Computed values

At the PBEsol level, Ni substituting for Co in Ru2CoCu2Al5 [P4mm] (1 in 4) shows a spin polarisation near the Fermi level of -1.01 % and a largest spin moment on one atom of 0.383 μB.
At the r2SCAN level, Zr₂Ni₂Au [P4/mbm, no. 127] shows a lattice constant a of 6.999 Å and a lattice constant c of 3.315 Å.
At the mBEEF level, the KLi₂SbSe₄ (100) surface [I-42m, no. 121] (10.5 Å thick film) shows an electron affinity of 4.25 eV.
At the HSE06 level, a neutral Ca interstitial in Ca3Ag2Al9 [C2/m] (28-atom cell, from the pure elements) (remark: doubtful: it includes the strain energy of another functional's geometry) shows a defect formation energy of 2.26 eV.
At the TPSS level, a neutral Hf vacancy defect (site 2 of 2) in Pb₃Hf₂SnO₉ [P3m1, no. 156] (30-atom host supercell, chemical potentials taken from the elemental phases) (remark: doubtful: it includes the strain energy of another functional's geometry) shows a defect formation energy of 16.23 eV.
According to r2SCAN+D3(BJ), Ti₂STe₃ [Pm, no. 6] has a density of states within about 0.4 eV of the Fermi level of 0.418 states/eV per atom.
According to SevenNet-l3i5 (machine-learned potential), Fe₉S₈ [Fm-3m, no. 225] has a bulk modulus of 155 GPa.
At the r2SCAN level, the Ca₂MnN₃ (001) surface [P-1, no. 2] (17.3 Å thick film) shows a density of states within about 0.2 eV of the Fermi level of 0.169 states/eV per atom, a spin polarisation near the Fermi level of 99.82 % and a largest spin moment on one atom of 0.880 μB.